DFT results

SrCaCo₄Ga₂B₂ [C2] / LDA (remark: doubtful: it includes the strain energy of another functional's geometry) / ΔH_mix relative to SrCaCo₄Ga₄ (F222) and SrCaCo₄B₄ (F222): 108.0 meV per atom
ordered CaS₀.₈Se₀.₂ [C2/m], (0 1 0) face, 8.0 Å film / r²SCAN / γ_surf: 0.98 J m⁻²
NbCrGaC [P6₃mc], (112̄0) face, 6.0 Å film / HSE / calculated Eg: 0.00 eV
Ac2Cu2O2SeS [Imma] / r²SCAN / electron effective mass: 0.33 m0
KHgSe [C2/m] / WC / calculated lowest direct bandgap: 0.757 eV
2H-molybdenum ditelluride, Li_Mo center, 1 in 8 / rVV10 / energy of substitution: 1.43 eV
Cs₂TaBr₆ [Fm3̄m], (1 1 0) face, 7.5 Å film / rev-vdW-DF2 (remark: doubtful: it includes the strain energy of another functional's geometry) / γ_surf: 0.20 J m⁻²
Cu3Au-type MnPt₃, Ir_Pt center, 1 in 24 / HISS (remark: doubtful) / M_tot per cell: 41.84 μB
Pd₈Zn₂As [Immm], neutral Vac_Pd center (next to 8 Pd and 4 Zn), 33-atom cell, from the pure elements / PET-MAD-S 1.6 (machine-learned potential) / energy of formation: 0.68 eV
Rb₂NaIrBr₆ [P3̄m1] / PET-OMAD-S+D3(BJ) (machine-learned potential) / formation enthalpy: -1.36 eV per atom
CaY2O4 [Fd-3m] / HSE / mass per unit volume: 4.249 g/cc / mean nearest-neighbour distance: 2.280 Å / unit-cell parameter a: 9.588 Å / mean separation ⟨d⟩ between calcium and its 4 closest neighbors: 2.295 Å
L12 TiCo₃ [Pm3̄m], Pb_Ti center, 1 in 8 / GGA-PBEsol (remark: doubtful) / M_tot per cell: 21.03 μB
Ti₄RhCo [P4/mmm] / GGA-PBEsol / C13: 121.0 GPa / C33: 241.0 GPa / C44: 86.69 GPa / largest local magnetic moment (spin contribution): 0.245 μB / Poisson's ratio νH in the Hill approximation: 0.296 / isotropic aggregate VP: 6.334 km s⁻¹
Y₆CoNiTe₂ [Pm] / AM05 (remark: doubtful: it includes the strain energy of another functional's geometry) / formation enthalpy: -0.68 eV per atom
CaScSe₂ [R3̄m], (112̄0) face, 7.9 Å film / mBEEF (remark: doubtful: it includes the strain energy of another functional's geometry) / γ_surf: 0.82 J m⁻²
SrSiO3 [Pna21], Sb substituting for Si, 1 in 8 / HSE / unit-cell parameter a: 6.564 Å / unit cell dimension b: 11.35 Å / unit cell dimension c: 4.689 Å / average distance from the impurity site to the 4 nearest atoms: 1.957 Å / ΔV_atom/V_atom: 1.757 %
In4GaP4As [I-4m2] / GGA-PBEsol / C13: 52.44 GPa / C33: 97.60 GPa / C44: 43.55 GPa / Poisson's ratio νH in the Hill approximation: 0.286 / empirically estimated Vickers hardness: 5.060 GPa / isotropic aggregate VP: 4.789 km s⁻¹
Hg₂ZnSe₃ [P3m1], (112̄0) face, 4.2 Å film / HSE / ionization potential: 6.04 eV
MgBePb₂As₄ [I4̄] / r²SCAN / formation enthalpy: -0.18 eV per atom
PdAl₂ [Fm3̄m], Mn_Pd center, 1 in 16 / HSE / degree of spin polarisation around EF: -3.97 % / largest local magnetic moment (spin contribution): 4.013 μB
Sn₃SiSe₆O₂ [C222] / MACE-MPA-0 (machine-learned potential) / Γ-point frequency of the computational cell's topmost phonon branch: 622.3 cm^-1
Ti₃Zn₂O [P4₁32], (0 0 1) face, 5.1 Å film / PET-MAD-S 1.6 (machine-learned potential) / γ_surf: 2.19 J m⁻²
Ti₃NbC₂N₂ [R3m], (112̄0) face, 4.6 Å film / GGA-PBEsol / calculated Eg: 0.00 eV
RhAu₈ [I4/mmm], (1 0 0) face, 8.6 Å film / HSE (remark: doubtful: it includes the strain energy of another functional's geometry) / γ_surf: 1.07 J m⁻²